First-principles data

At the r2SCAN+rVV10 level, TiO2:Mg,Sb (α-PbO2 type, 2 Mg_Ti + 4 Sb_Ti per 12 f.u.) (lowest arrangement found, stress-free, space group P1) (remark: not checked against measurements; the α-PbO2-type cell's phonons weren't tested) shows a smallest unit-cell parameter of 4.580 Å, a middle value of the three lattice constants of 4.987 Å, a longest lattice parameter of 5.583 Å, a unit-cell volume per formula unit (V/Z) of 31.88 Å3 and a Δr_max from ideal atomic positions of 0.15 Å.